DFT results

r²SCAN gives a Ga atom (neighbours O at 1.79, 1.85, 1.86 and 1.88 Å; nearest metal Ga at 2.99 Å; 2.33 Å from the defect) at interstitial H (charge +1; as a hydroxyl; nearest metals Ga at 2.3 Å, Zn at 2.6 Å, Zn at 2.7 Å, Ga at 2.9 Å and In at 3.1 Å) in amorphous InGaZnO4 of low density (5.53 g/cm³) (remark: not checked against measurements; a learned potential made the glass; without the cell's charged background, about 0.2 eV higher per unit of positive charge; with the core hole its sign may differ) an initial-state Ga 1s binding-energy shift (relative to its element's mean in the defect-free film) of 0.51 eV and an initial-state Ga 1s binding-energy shift (relative to the same atom without the defect) of 0.77 eV.